Crystal & Case & Theory & Bader charge of Sn in the top atomic layer [e] & Sn Bader charge, second atomic layer [e] & Sn Bader charge, third atomic layer [e] & q(Sn), Bader, 4th atomic layer [e] & net Bader charge on the Sn atom in the sixth atomic layer [e] \\
\hline
clean AlSb(110) surface & neutral Sn atom on Al's site, slab model with a 1.61 nm² lateral cell & r2SCAN+rVV10 & 0.31 & 0.36 & 0.37 & 0.39 & 0.38 \\